Task: estimate the harmonic transition-state theory on RPBE//rev-vdW-DF2 result for the reaction chain-C6* → 2 CCC* on Si-terminated PtSi(011) (axes b < a < c) (chain-C6: a chain of bare carbon atoms) (remark: the surface itself rearranges).
Answer: log10 of the reverse rate constant in s⁻¹ at 300 °C, per site at unit coverages 6.9

Task: estimate the transition-state theory on r2SCAN+rVV10 result for WF6 adsorbed on pristine (100) surface of TiN (1.16 nm² cell) (remark: not checked against measurements).
Answer: molecular desorption activation energy from the local Arrhenius slope at 250 °C 3.57 eV, log10 of the prefactor of molecular desorption in s⁻¹ at 250 °C 18.0, log10[k_des,mol (s⁻¹)] at 150 °C -24.5, log10[k_des,mol (s⁻¹)] at 250 °C -16.3, log10[k_des,mol (s⁻¹)] at 350 °C -10.8 and log10[k_des,mol (s⁻¹)] at 450 °C -6.9

Task: estimate the a collision-limit estimate on ωB97M(2)//PBE0-D3(BJ) result for the gas-phase reaction NiMe2(cod) → NiMe2 + cod (cod: 1,5-cyclooctadiene) (remark: not checked against measurements; far from the other functionals; a ground state's spin is unsure).
Answer: log10 of the upper limit to the high-pressure-limit rate constant (s⁻¹) at 200 °C -12.7, log10 of the upper limit to the high-pressure-limit rate constant (s⁻¹) at 300 °C -6.9 and log10 of the upper limit to the high-pressure-limit rate constant (s⁻¹) at 400 °C -2.9

Q: What does HSE06 hybrid DFT give for Ni_Cd in greenockite (cadmium sulfide) (remark: this method missed its lab check)?
A: The only stable charge state is 0.00 e.

Task: estimate the ωB97M-V//r2SCAN+rVV10 with a CCSD(T) cluster correction result for the reaction BH3(g) → BH2* + H* (dissociative adsorption) at the two atoms of one dimer (bare Ge and bare Ge) on hydrogen-passivated (2×1) reconstruction of the silicon (001) surface, outside the reaction site (2.36 nm² cell) (remark: r2SCAN+rVV10 missed its lab check on barriers).
Answer: E_a from the adsorbed state 0.00 eV, E_TS − E(separated reactants) -1.54 eV and energy barrier of the reverse step 0.15 eV

Task: estimate the r2SCAN+rVV10 result for an isolated Mo adatom on Ta(110) with 25% Sb in the top layer (remark: this method missed its lab check on metal adatoms; the adatom is metastable, as it's lower once it enters or rearranges the surface; the adatom is partly embedded, or the surface buckles under it; the added element's arrangement is assumed).
Answer: adsorption energy relative to the free atom (negative = bound) -4.304 eV

Task: estimate the LDA on r2SCAN+rVV10 geometries result for F(O) substitutional point defect at the 180° domain wall with (100) wall plane in FE orthorhombic Pca2_1 HfO2 (with the tetragonal pattern reversed and the polar layers in register, charge +1, defect at (0.25, 0.75, 0.25) of the non-polar parent's cell, 3-fold O site, one defect per 51 Å² of wall) (remark: not checked against measurements; the wall slides freely from some places; uncorrected for its images' field, which can attract the wall).
Answer: defect-to-DW binding energy (positive means attraction) 0.274 eV

Q: What does r2SCAN+rVV10//rev-vdW-DF2 give for SiCl3CH3(ads) → SiCl2CH3(ads) + Cl(ads) on the Ru(0001) surface (remark: the same calculation in rev-vdW-DF2 missed its lab check)?
A: The energy barrier for the surface reaction from the adsorbed initial state is 0.51 eV and the transition-state energy referenced to the vapour-phase reactant is -0.37 eV.

Q: What does HSE06 hybrid DFT give for the V_In–Sn_In complex in c-indium oxide (charge -1, spin 1/2, on the In site with 6 O at a mean 2.18 Å and the In site with 6 O at a mean 2.19 Å, about C1 symmetry, nucleus: O with 3 In at 2.20 to 2.28 Å, with the most spin) (remark: this charge is never the stable one)?
A: The ¹⁷O isotropic hyperfine coupling constant is -49.9 MHz, the ¹⁷O anisotropic HFCC A_aniso (A∥ = A_iso + 2A_aniso) is -126 MHz, the ¹⁷O quadrupole coupling constant is -14.1 MHz, the EFG asymmetry parameter η is 0.11, the local spin population from Voronoi analysis is 0.863 electrons and the atomic s spin population ρ_s (PAW sphere) is 0.013 electrons.

Q: What does ωB97M-V//PBE0-D3(BJ) give for the gas-phase reaction Ge(NEtMe)4 + H2O → Ge(NEtMe)3(OH) + HNEtMe (remark: not checked against measurements; the barrier from the reactants' complex may be much higher)?
A: The apparent enthalpy barrier of the single step at 298 K, relative to infinitely separated reactants is 73.0 kJ mol⁻¹, the one-step free-energy barrier at T = 298 K and p = 1 bar, measured from the isolated reactants is 118 kJ mol⁻¹, the one-step free-energy barrier at T = 500 K and p = 1 bar, measured from the isolated reactants is 149 kJ mol⁻¹ and the one-step free-energy barrier at T = 700 K and p = 1 bar, measured from the isolated reactants is 180 kJ mol⁻¹.

Q: What does rev-vdW-DF2 give for SiI4 surface species on an WSi2(112) slab (tetragonal, Si-terminated) (remark: this method missed its lab check on binding energies; a pose with a barely broken bond is lower; some starts fell apart, so it may be short-lived)?
A: The harmonic ΔG_ads at 200 °C, 10 Pa is 0.51 eV, the harmonic ΔG_ads at 300 °C, 10 Pa is 0.77 eV and the harmonic ΔG_ads at 400 °C, 10 Pa is 1.03 eV.

Task: estimate the LDA on r2SCAN+rVV10 geometries result for a (-201)-oriented freestanding β-Ga2O3 (C2/m) film 6 cation layers thick (indexed on a 12.2 × 3.0 × 5.8 Å cell, 2×1 cell, with 2 HCl taken up on each face per 45 Å² cell) (remark: not checked against measurements; sensitive to the arrangement of H).
Answer: magnitude of the vacuum-level offset between the two faces 0.00 eV

Task: estimate the r2SCAN+rVV10 result for ferroelectric Pca21-phase ZrO2 with uncompensated V_O (6.25% of O sites) (stress-free, Zr32O60 cell).
Answer: average dynamical charge of Zr, Born (transverse) 5.20 e and average dynamical charge of O, Born (transverse) -2.77 e

Task: estimate the rev-vdW-DF2//r2SCAN+rVV10 result for the reaction Mo(PhEt)2 → Mo(PhEt)* + PhEt* (Mo(PhEt)2 = bis(ethylbenzene)molybdenum) on pristine Pt(111) (1.07 nm² cell) (remark: r2SCAN+rVV10 missed its lab check on barriers; crowded by its periodic images; from a constrained structure, not a true saddle; its electronic state is in doubt; the adsorbed molecule has a nearly broken bond).
Answer: activation barrier relative to the adsorbed state 0.59 eV

Task: estimate the TASK result for an O vacancy with added N near the interface of amorphous Al2O3 on amorphous InGaZnO4 (5.1 Å into the amorphous Al2O3 from interface 1) (remark: one site in one model; the same calculation in HSE06 missed its lab check).
Answer: +1/0 trap level above the valence band edge of amorphous InGaZnO4 0.32 eV and 0/-1 trap level above the valence band edge of amorphous InGaZnO4 1.32 eV

Task: estimate the CCSD(T)//ωB97X-D3(BJ) result for gaseous TiCl4 (name: titanium tetrachloride) (remark: not checked against measurements).
Answer: adiabatic IE 11.39 eV